According to PBE+D3(BJ), an atomically thin sheet of Sc2Te3 (scandium(III) telluride) [R-3m] (3 layers) has an electron affinity of 4.9 eV.
According to r2SCAN+D3(BJ), As substituting for C (next to 3 Si) in GeSiC2 [P3m1] (1 in 18) (remark: doubtful: it includes the strain energy of another functional's geometry) has a substitution energy of 2.0 eV.
At the DFT (PBEsol) level, the (001) surface plane of B20 nickel monosilicide [P213] (8.9 Å film) shows a density of states within about 0.2 eV of the Fermi level of 0.313 states/eV per atom.
At the rVV10 level, Ge2SbGaTeSe4 [P3m1] shows a density of 5.562 g/cm³, a mean distance to the nearest neighbour of 2.822 Å, a lattice constant a of 4.075 Å, a lattice constant c of 16.20 Å, a mean distance from Te to its 3 nearest neighbours of 2.738 Å and a mean distance from Se to its 3 nearest neighbours of 2.849 Å.
According to HSE06@PBE, the (11-20) surface plane of InAl2As3 [P3m1] (6.2 Å film) has an electron affinity of 4.6 eV.
At the DFT (PBEsol) level, neutral antisite Pd on the Hg sublattice in Pd2SbHg [Fm-3m] (32-atom cell) (remark: doubtful) shows a density of states within about 0.4 eV of the Fermi level of 0.369 states/eV per atom.
At the PW91 level, WMo3Pt2Ag2 [Pm] shows a density of states within about 0.4 eV of the Fermi level of 0.816 states/eV per atom.
At the DFT (PBEsol) level, the (100) surface plane of Al5P2As3 [I-4m2] (5.9 Å film) shows a surface energy of 0.9 J/m².
At the DFT (PBEsol) level, Ga4AlAs5 [Imm2] shows a lattice constant a of 4.028 Å, a lattice constant b of 20.11 Å and a lattice constant c of 5.682 Å.
At the WC level, the (001) surface plane of tetragonal strontium tungstate (8.9 Å film) (remark: doubtful: it includes the strain energy of another functional's geometry) shows a surface energy of 0.5 J/m².
According to DFT (PBE), B substituting for C (site 1 of 4) in Hf2ZrC3 [P2/m] (8.33% B) has a density of states within about 0.4 eV of the Fermi level of 0.179 states/eV per atom.
At the DFT (PBE) level, Ga substituting for Al (site 3 of 4) in Cu3Al5 [Pmm2] (20% Ga) shows a density of states within about 0.4 eV of the Fermi level of 0.328 states/eV per atom.